DFT results

DFT-r2SCAN run on monoclinic HfO2 in P21/c, monoclinic, O–Si defect pair (O_i–Si_Hf) finished: donor level (+/0) above Ev = 0.52 eV, transition level (0/2-) above Ev = 1.60 eV
DFT-HSE06 run on NiPdO3 in R-3, (0001) surface, ending in Ni over 3 O, from the bulk band edges finished: conduction band minimum below the vacuum level = 3.8 eV
r2SCAN+rVV10 run on F4 O1 Re1 in C2/c, monoclinic, (20-1) facet, top layer F, then OF finished: on-site magnetic moment μ of the outermost Re atoms = 0.34 μ_B
r2SCAN+rVV10 run on PtGeSeS2 in C2/m, (100) surface, ending in S over PtS finished: direction-averaged surface stress (tensile positive) = 0.1 N/m
DFT-HSE06 run on Al2 Cu2 Se3 Te1 in C2, monoclinic, (001) facet, top layer Se, then Al, from the bulk band edges finished: conduction band minimum below the vacuum level = 3.9 eV
DFT-r2SCAN run on triclinic CaSi2O5, (100) facet, top layer O, then CaO, from the bulk band edges finished: ionization potential (IP) = 6.5 eV
r2SCAN+rVV10 with HSE06 band edges run on C6H5K2NaO7 in P-1, O vacancy, site 2i at 0.41 0.09 0.2 (remark: further charges may be stable) finished: number of unpaired electrons per defect of charge +2 = 0.00, number of unpaired electrons per defect of charge +1 = 1, number of unpaired electrons per defect of charge 0 = 0.00
DFT-r2SCAN run on Se3 V2 in P21/m, monoclinic, (10-1) facet, top layer Se, then Se and VSe finished: direction-averaged surface stress (tensile positive) = 0.8 N/m
r2SCAN+U run on Ca2CoSi2O7 in P-421m, (110) surface, ending in half a plane of Co over 2 O, from the bulk band edges finished: conduction band minimum below the vacuum level = 1.6 eV
r2SCAN with HSE06 band edges run on Ta2O5 in Cm, Sm on Ta's site, site 2a at 0.48 0 0.45 finished: non-4f unpaired-electron count for net charge +2 = 0.00, non-4f unpaired-electron count for net charge -1 = 1, non-4f unpaired-electron count for net charge -2 = 0.00
r2SCAN with HSE06 band edges run on CoSb2-type RhP2, Si at the P position (Si_P), on the 4e position, fractional coordinates 0.17, 0.12, 0.81 finished: acceptor level (0/-) above Ev = 0.01 eV, acceptor level (0/-) below Ec = 0.81 eV
r2SCAN+rVV10 run on S1 Se2 Y4 in R-3m, rhombohedral, (10-17) facet, top layer Y2Se, then S finished: surface relaxation Δz of the outer Y atoms (relative to the slab center, outward positive) = -0.19 Å, surface relaxation Δz of the outer Se atoms (relative to the slab center, outward positive) = 0.23 Å
r2SCAN+U run on F6 Si1 V1 in R-3, rhombohedral, (10-14) facet, top layer F, then F and VSiF2 finished: on-site magnetic moment μ of the outermost V atoms = 2.25 μ_B
DFT-r2SCAN run on Ba2 O6 Sr1 Te1 in C2/m, monoclinic, (11-1) facet, top layer O, then SrTeO2 and, on the other side, top layer O, then 2 Ba finished: averaged surface energy E_surf = 1.01 J m⁻², energy of filled surface states above the top of the valence band = 0.64 eV, depth of empty surface states below the conduction band minimum = 1.57 eV, azimuthally averaged mean surface stress (tensile > 0) = 0.8 N/m
DFT-HSE06 run on Al1 Cl3 in C2/m, monoclinic, (001) facet, top layer 3 Cl, then 2 Al, from the bulk band edges finished: conduction band minimum below the vacuum level = 2.1 eV
DFT-r2SCAN run on Mn1 Nb3 Se6 in P6322, hexagonal, neutral Se vacancy (V_Se), Se-rich growth conditions finished: unrelaxed E_form = 3.57 eV, change in total magnetic moment = -0.5 μ_B
r2SCAN with HSE06 band edges run on Bi2TeO6 in P21/c, Sn on Bi's site, in equilibrium with the phases into which the crystal would decompose finished: E_form at the VBM (q = +1) = -0.03 eV, E_form at the VBM (q = 0) = 2.59 eV, E_form at the VBM (q = -1) = 5.00 eV
r2SCAN with HSE06 band edges run on Al3 N4 Y1 in Cm, monoclinic, Y-on-Al antisite defect (Y_Al), Wyck. 2a, frac. coords. 0.24 0 0.89, most defect-favoring growth limit finished: E_form at the VBM (q = 0) = 0.30 eV, E_form at the VBM (q = -1) = 4.49 eV
r2SCAN with HSE06 band edges run on B3 La1 O6 in C2/c, monoclinic, F at the O position (F_O), 8f lattice site located at 0.2, 0.42, 0.5 finished: transition level (+/-) above Ev = 5.01 eV, transition level (+/-) below Ec = 2.38 eV
r2SCAN with HSE06 band edges run on ordered In0.25Al0.75P in P-43m, cubic, Ce at the In position (Ce_In) finished: ZPL of the conduction-band-to-defect transition (initial charge state +1) = 1.83 eV, lattice relaxation energy for electron capture by the +1 charge state = 0.12 eV, vertical emission energy for radiative electron capture by the +1 state = 1.71 eV, emission FWHM at 300 K for electron capture in charge state +1 = 0.19 eV
r2SCAN with HSE06 band edges run on Mg3 Mo1 N4 in Pmn21, orthorhombic, Nb at the Mo position (Nb_Mo) (remark: further charges may be stable) finished: number of unpaired electrons per defect of charge +3 = 0.00, number of unpaired electrons per defect of charge 0 = 1, number of unpaired electrons per defect of charge -1 = 0.00
DFT-HSE06 run on zinc-blende GaAs in F-43m, C on As's site next to Cu on Ga's site finished: pair binding energy for EF at midgap (energy released on pairing) = -0.73 eV, pair binding energy for EF at the CBM (energy released on pairing) = -0.87 eV
r2SCAN with HSE06 band edges run on skutterudite Rh2Ge3Se3, H interstitial defect (H_i), at the allowed chemical potentials that minimize its formation energy finished: E_form at the VBM (q = +1) = 1.18 eV, E_form at the VBM (q = -1) = 1.54 eV
DFT-r2SCAN run on ordered Hf0.5Zr0.5O2 in P21, monoclinic, (10-1) facet, top layer 2 O, then O finished: energy of filled surface states above the top of the valence band = 0.42 eV, depth of empty surface states below the conduction band minimum = 0.11 eV, direction-averaged surface stress (tensile positive) = -0.7 N/m
DFT-r2SCAN run on wurtzite GaN in P63mc, hexagonal, Li–Ge defect pair (Li_Ga–Ge_Ga) finished: donor level (+/0) above Ev = -0.07 eV, acceptor level (0/-) above Ev = 0.36 eV
r2SCAN+rVV10 with HSE06 band edges run on O9 Te4 in R-3, rhombohedral, C at the O position (C_O), 18f lattice site located at 0.03, 0.77, 0.55 (remark: further charges may be stable) finished: donor level (+/0) above Ev = 2.40 eV, donor level (+/0) below Ec = 1.17 eV
DFT-r2SCAN run on NiPdP in P-62m, (0001) surface, ending in Pd3P over Ni3P2 finished: work function Φ = 4.6 eV
r2SCAN+rVV10 run on BaSb2 in P21/m, (10-2) surface, ending in Sb over BaSb finished: surface relaxation Δz of the outer Sb atoms (relative to the slab center, outward positive) = 0.06 Å
r2SCAN with HSE06 band edges run on beta-SiB3, Si vacancy (V_Si), site multiplicity 8, Wyckoff letter h, frac. coords 0 0.15 0.0 (remark: further charges may be stable) finished: zero-phonon line for hole capture in charge state -1 = 1.52 eV, dFC (hole capture, initial charge state -1) = 0.28 eV, mean phonon energy of the q → q + 1 hole-capture transition with q = -1 = 70 meV, lower-bound estimate of the Huang–Rhys parameter S for hole trapping in charge state -1 = 4.1, classical hole capture barrier (q = -1) = 1.33 eV, emission maximum assuming radiative hole capture by a center of charge -1 = 1.23 eV
r2SCAN+rVV10 with HSE06 band edges run on monoclinic AgMg2InSe4 (silver magnesium indium selenide) in Cm, monoclinic, terbium replacing silver, in the growth that favours it most (remark: further charges may be stable) finished: E_form at the VBM (q = +2) = 0.37 eV
DFT-r2SCAN run on stannite Cu2ZnGeS4 in I-42m, (101) surface, ending in half a plane of Zn over S, from the bulk band edges finished: conduction band minimum below the vacuum level = 4.3 eV
DFT-HSE06 run on double perovskite Sr2InIrO6, (011) facet, top layer 2 In, then O, from the bulk band edges finished: conduction band minimum below the vacuum level = 3.9 eV